Calculated properties

Within transition-state theory on r2SCAN+rVV10, the reaction Ru(tmm)(CO)3 → C7H5O3Ru* + H* (by C-H scission; Ru(tmm)(CO)3 = tricarbonyl(trimethylenemethane)ruthenium) at a full inhibitor layer of butylphosphonic acid (bound by BuPO3H2 → PC4H10O3* + ½ H2; 5.7 per nm²), less one molecule per cell, on pristine Ru(0001) (surface cell area 1.57 nm², p = 10 Pa) (remark: not checked against measurements; assumes that the H is carried off; from a constrained structure, not a true saddle; the reference layer relaxed to a lower form; the top may be a constrained point on the way into the layer; with estimated vibrations) is found to have a log10 of the net rate per site in s⁻¹, ignoring competing reactions (150 °C) of -19.1, a log10 of the net rate per site in s⁻¹, ignoring competing reactions (250 °C) of -15.7 and a log10 of the net rate per site in s⁻¹, ignoring competing reactions (350 °C) of -13.3. Within transition-state theory on rev-vdW-DF2//r2SCAN+rVV10, the reaction Ru(tmm)(CO)3 → Ru(tmm)(CO)2* + CO (Ru(tmm)(CO)3 = tricarbonyl(trimethylenemethane)ruthenium) at a full inhibitor layer of butylphosphonic acid (bound by BuPO3H2 + OH* → PC4H10O3* + H2O; 0.7 per nm²) on methylated amorphous SiO2 (a model of SiOCH), with 2.8 Si-CH3 and 1.4 OH per nm² (1.45 nm² cell, gas at 10 Pa) (remark: not checked against measurements; one patch of a glass that a learned potential made; the slab may have a lower form; with estimated vibrations) is found to have a log10 of the net rate per site in s⁻¹, ignoring competing reactions (150 °C) of -18.0, a log10 of the net rate per site in s⁻¹, ignoring competing reactions (250 °C) of -14.7 and a log10 of the net rate per site in s⁻¹, ignoring competing reactions (350 °C) of -12.4. The reaction N-H* + WOCl4 → N-WCl4(OH)* on a-Si3N4 with 4.3 NH2/nm² and 4.3 NH/nm² (surface cell area 1.16 nm², p = 10 Pa) was studied in transition-state theory on ωB97M-V//r2SCAN+rVV10 (remark: r2SCAN+rVV10 missed its lab check on sticking probabilities; includes a surface proton's move; its edge-sharing tetrahedra may be unusually reactive; one patch of a glass that a learned potential made; other bonds change too; the product can fall back, so it assumes a further step that takes 1 s; the slab has a lower form), where its log10 of the net rate per site in s⁻¹, ignoring competing reactions (150 °C) equals -4.9, its log10 of the net rate per site in s⁻¹, ignoring competing reactions (250 °C) equals -3.9, its log10 of the net rate per site in s⁻¹, ignoring competing reactions (350 °C) equals -3.2 and its log10 of the net rate per site in s⁻¹, ignoring competing reactions (450 °C) equals -3.7. The reaction [C2H5O]* + Mo(cht)(CO)3 → [C2H5O]Mo(cht)(CO)2* + CO (Mo(cht)(CO)3 = tricarbonyl(cycloheptatriene)molybdenum) at a full inhibitor layer of ethanol (bound by EtOH + OH* → C2H5O* + H2O; 5.4 per nm²) on amorphous Al2O3 with 7.2 OH per nm² (1.11 nm² cell, gas at 10 Pa) was studied in transition-state theory on HSE06-D3(BJ)//r2SCAN+rVV10 (remark: not checked against measurements; a spectator ligand has slipped on or left its metal; an unconfirmed saddle; one patch of a glass that a learned potential made; the separated products may be too high; the slab has a lower form; with estimated vibrations), where its log10 of the net rate per site in s⁻¹, ignoring competing reactions (150 °C) equals -25.5, its log10 of the net rate per site in s⁻¹, ignoring competing reactions (250 °C) equals -21.1 and its log10 of the net rate per site in s⁻¹, ignoring competing reactions (350 °C) equals -18.0. Within transition-state theory on r2SCAN+rVV10, the reaction Ru(EtCp)2 → Ru(EtCp)* + EtCp* (Ru(EtCp)2 = bis(ethylcyclopentadienyl)ruthenium) on amorphous HfO2 surface bearing 6.7 OH groups per nm² (surface cell area 1.19 nm², p = 10 Pa) (remark: this method missed its lab check on sticking probabilities; crowded by its periodic images; one patch of a glass that a learned potential made; the product can fall back, so it assumes a further step that takes 1 s; the saddle may be that of another motion; with estimated vibrations) is found to have a log10 of the net rate per site in s⁻¹, ignoring competing reactions (150 °C) of -35.0, a log10 of the net rate per site in s⁻¹, ignoring competing reactions (250 °C) of -29.6, a log10 of the net rate per site in s⁻¹, ignoring competing reactions (350 °C) of -27.2 and a log10 of the net rate per site in s⁻¹, ignoring competing reactions (450 °C) of -25.5. The reaction Hf(NEtMe)4 → C12H31HfN4* + H* (by C-H scission; Hf(NEtMe)4 = tetrakis(ethylmethylamido)hafnium) at a full inhibitor layer of 3-hexyne (bound by hexyne → C6H9* + ½ H2; 3.4 per nm²), less one molecule per cell, on pristine W(110) (surface cell area 1.48 nm², p = 10 Pa) was studied in transition-state theory on r2SCAN+rVV10 (remark: not checked against measurements; assumes that the H is carried off; with estimated vibrations), where its log10 of the net rate per site in s⁻¹, ignoring competing reactions (150 °C) equals -2.3, its log10 of the net rate per site in s⁻¹, ignoring competing reactions (250 °C) equals -3.2 and its log10 of the net rate per site in s⁻¹, ignoring competing reactions (350 °C) equals -3.9.